Cd6SeTe5 [P-4m2, tetragonal] | optB86b-vdW | hole mass (harmonic mean over directions): 0.135 m_e
BeCuP [F-43m] | TASK | hole mass (harmonic mean over directions): 0.250 m_e
Ga2AsPSe6Te2 [P1, triclinic] | DFT (LDA) | hole mass (harmonic mean over directions): 0.251 m_e
RuOsCaO6 [P312, trigonal] | DFT-r2SCAN (remark: doubtful) | hole mass (harmonic mean over directions): 0.953 m_e | largest spin moment on one atom: 1.488 μB